Simulation summary

ordered Ge0.125Si0.875 (Amm2) (ε_biax = -1% in the (100) plane) was studied in DFT (PBEsol), where its atomic volume equals 20 A^3/atom.

Within DFT (PBE), TaAl (R-3m) is found to have an atomic volume of 17 A^3/atom.

Within MACE-MPA-0 (machine-learned potential), CoCuIr4O8 (F-43m) is found to have an atomic volume of 12 A^3/atom.

Within r2SCAN meta-GGA, K2Na2GeSe4 (Fddd) is found to have an atomic volume of 31 A^3/atom.

TiSiO4 (F-43m) was studied in SevenNet-0 (machine-learned potential), where its atomic volume equals 21 A^3/atom.

Within PET-MAD-S 1.6 (machine-learned potential), Co2PAs (Pmc21) (-1.2% biaxial strain in the (001) plane) is found to have an atomic volume of 12 A^3/atom.

Within DFT (PBE), Mg2Zn3S4Se (R3m) (uniaxial strain ε = +4.5% along [11-20]) is found to have an atomic volume of 22 A^3/atom.

SnSb2O6 (R3) (R3 order with 45% unlike pairs) was studied in SevenNet-0 (machine-learned potential), where its atomic volume equals 16 A^3/atom.